Computed values

rhombohedral Ge₃Si₃N₈ (space group R3, No. 146), V_N× (next to 3 Si), 28 atoms/cell by DFT-PBE => total spin moment per cell 0.999 μB, largest single-site spin moment (m_max) 0.095 μB
rhombohedral PdAuAl₄ (112̄0) surface (space group R3̄m, No. 166), 6.4 Å thick film by DFT (LDA) => average DOS within approximately ±0.2 eV of the Fermi level 0.472 states/eV per atom
InAl3O6 (space group Cm), N substituting for O (site 4 of 6), 8.33% N by DFT-PBEsol => lattice parameter a 12.33 Å, b 3.043 Å, lattice parameter c 5.866 Å, mean distance between the dopant and its 4 nearest neighbours 2.054 Å, change in average atomic volume 1.153 %
rhombohedral ZrRuN₂ (112̄0) surface (space group R3̄m, No. 166), 9.9 Å thick film by r²SCAN+rVV10 (remark: doubtful: it includes the strain energy of another functional's geometry) => surface formation energy 3.41 J m-2
orthorhombic Cd₄ZnS₃Se₂ (100) surface (space group Imm2, No. 44), 8.2 Å thick film by HSE06+D3(BJ) => calculated band gap 2.68 eV
orthorhombic TaMo₂N₃ (space group Pmm2, No. 25) by DFT-PBEsol => average DOS within approximately ±0.4 eV of the Fermi level 0.435 states/eV per atom
monoclinic GeSi₄ (space group Cm, No. 8) by DFT-PBE => lattice parameter a 6.761 Å, b 3.905 Å, lattice parameter c 16.06 Å
rhombohedral MgZnGe₂O₆ (space group R3, No. 146) by DFT-r2SCAN => electron effective mass 0.30 mₑ
monoclinic SnGe₂SeTe₂ (010) surface (space group Cm, No. 8), 6.3 Å thick film by DFT-r2SCAN => VBM depth below vacuum 4.74 eV
zinc-blende HfC (space group F-43m), (110) surface, 10.7 Å film by revTPSS => VBM depth below vacuum 3.14 eV
Mo2SSe3 (space group P21/m), sheet, 2 layers by vdW-DF => electron affinity 4.32 eV
hexagonal InAlO₃ (101̄0) surface (space group P6₃/mmc, No. 194), 5.6 Å thick film by DFT-HSE06 => calculated direct gap Eg,dir 3.079 eV